Calculated properties

crystal	space group	system	method	substitution energy [eV]
Al3B2P5	R3m	Ga_Al (site 2 of 3), site fraction 1/9	PET-OMAD-S (machine-learned potential)	0.19